Compound; Symmetry; Functional; Result
Ti4Nb4Mo4CoCu3; P-43m; MACE-MPA-0 (machine-learned potential); "shear modulus (Hill average) 53.97 GPa; Young's modulus (Hill average) 146.9 GPa; highest zone-centre vibration of the computed cell 249.4 cm⁻¹; energy of mixing from TiNbMoCo and TiNbMoCu in the F-43m structure 7.318 meV/atom; Poisson's ratio (Hill average) 0.361; longitudinal speed of sound in a polycrystal 5.553 km/s"
ordered Zr0.6Ti0.4O; C2/m; MACE-MPA-0 (machine-learned potential); "shear modulus (Hill average) 57.34 GPa; Young's modulus (Hill average) 152.9 GPa; highest zone-centre vibration of the computed cell 425.6 cm⁻¹; energy of mixing from TiO and ZrO in the C2/m structure 15.62 meV/atom; Poisson's ratio (Hill average) 0.334; longitudinal speed of sound in a polycrystal 6.282 km/s"
SrAu2Zn2; P4/nmm; PET-OMat-S (machine-learned potential); "shear modulus (Hill average) 10.46 GPa; Young's modulus (Hill average) 29.70 GPa; elastic constant C11 85.30 GPa; elastic constant C12 37.78 GPa; elastic constant C13 57.86 GPa; elastic constant C33 81.19 GPa"
YCu2Si2; Fmmm; MACE-MPA-0 (machine-learned potential); "shear modulus (Hill average) 67.38 GPa; Young's modulus (Hill average) 169.4 GPa; elastic constant C11 204.1 GPa; elastic constant C12 48.53 GPa; elastic constant C13 81.47 GPa; elastic constant C33 219.6 GPa"
OsInO4; P2_1/c; MACE-MPA-0 (machine-learned potential); "shear modulus (Hill average) 66.24 GPa; Young's modulus (Hill average) 175.9 GPa; highest zone-centre vibration of the computed cell 628.3 cm⁻¹; Poisson's ratio (Hill average) 0.328; longitudinal speed of sound in a polycrystal 5.547 km/s; transverse speed of sound in a polycrystal 2.809 km/s"
Co21Ni2Pt; Immm; EAM (force field); "shear modulus (Hill average) 60.83 GPa; Young's modulus (Hill average) 163.8 GPa; highest zone-centre vibration of the computed cell 312.9 cm⁻¹; energy of mixing from Co7Pt and Co7Ni in the Fm-3m structure -2.025 meV/atom; Poisson's ratio (Hill average) 0.346; longitudinal speed of sound in a polycrystal 5.209 km/s"
Ag2Ga2STe3; C2; HSE06; "shear modulus (Hill average) 18.88 GPa; Young's modulus (Hill average) 50.02 GPa; Poisson's ratio (Hill average) 0.324; longitudinal speed of sound in a polycrystal 3.587 km/s; transverse speed of sound in a polycrystal 1.829 km/s; elastic Debye temperature 200.2 K"
Ba4TeSeH4; Cmmm; PBEsol; "shear modulus (Hill average) 17.56 GPa; Young's modulus (Hill average) 45.28 GPa; highest zone-centre vibration of the computed cell 872.8 cm⁻¹; energy of mixing from Ba2TeH2 and Ba2SeH2 in the I4/mmm structure 10.56 meV/atom; Poisson's ratio (Hill average) 0.289; longitudinal speed of sound in a polycrystal 3.401 km/s"
Co5PtNi2; Cm; PET-OMat-S (machine-learned potential); "shear modulus (Hill average) 96.88 GPa; Young's modulus (Hill average) 249.0 GPa; Poisson's ratio (Hill average) 0.285; longitudinal speed of sound in a polycrystal 5.440 km/s; transverse speed of sound in a polycrystal 2.984 km/s; elastic Debye temperature 437.8 K"
ordered Si0.5Ge0.5S2; P2_1; rVV10; "shear modulus (Hill average) 9.59 GPa; Young's modulus (Hill average) 24.70 GPa; highest zone-centre vibration of the computed cell 535.1 cm⁻¹; energy of mixing from SiS2 and GeS2 in the P21/c structure 0.306 meV/atom; Poisson's ratio (Hill average) 0.287"
Sr2TiSnO6; Fm-3m; HSE06; "shear modulus (Hill average) 107.2 GPa; Young's modulus (Hill average) 268.1 GPa; Poisson's ratio (Hill average) 0.250; longitudinal speed of sound in a polycrystal 7.468 km/s; transverse speed of sound in a polycrystal 4.310 km/s; elastic Debye temperature 612.3 K"
wolframite-type gallium orthotantalate; -; SevenNet-0+D3(BJ) (machine-learned potential); "shear modulus (Hill average) 79.31 GPa; Young's modulus (Hill average) 209.4 GPa; Poisson's ratio (Hill average) 0.320; longitudinal speed of sound in a polycrystal 6.088 km/s; transverse speed of sound in a polycrystal 3.130 km/s; elastic Debye temperature 472.8 K"